Computed values

lithium nitride (P6₃/m, No. 176), (101̄1) face by r2SCAN => surface energy per unit area 0.64 J m⁻²
copper germanium telluride (Cc, No. 9), (131̄) face by r2SCAN+rVV10 => surface energy per unit area 0.47 J m⁻²
Gd₃Si₆N₁₁ (P4bm, No. 100), (101) face by r2SCAN => surface energy per unit area 2.21 J m⁻²
NaBa₃CaB₃N₆ (R3̄m, No. 166), (101̄0) face by r2SCAN => surface energy per unit area 1.94 J m⁻²
Hf₄Zr₈C₈S₅ (R3m, No. 160), (0001) face by r2SCAN => surface energy per unit area 0.05 J m⁻²
Mg₉Hg₈Br₁₈ (P3̄m1, No. 164), (011̄2) face by r2SCAN (remark: perhaps lowered by a distortion) => surface energy per unit area 0.08 J m⁻²
Sr₃SnSeS₃ (R3m, No. 160), (101̄1) face by r2SCAN => surface energy per unit area 0.42 J m⁻²
Sc₄InN₃ (P6₃/mmc, No. 194), (0001) face by r2SCAN => surface energy per unit area 1.73 J m⁻²
Fe₃Te₄ (I4̄2m, No. 121), (101) face by r2SCAN => surface energy per unit area 0.27 J m⁻²
Al13AsP10S3 (P3), (21-30) surface by r2SCAN+rVV10 (remark: may be polar) => surface energy per unit area 1.06 J m⁻²
copper metavanadate (P1̄, No. 2), (001) face by r2SCAN+U => surface energy per unit area 0.14 J m⁻²
Cu₂₇Se₁₆ (Pmm2, No. 25), (100) face by r2SCAN => surface energy per unit area 0.41 J m⁻²